Calculated properties

[DFT (PBEsol)] InAlWO6 (P-31c): enthalpy of formation = -2.27 eV/atom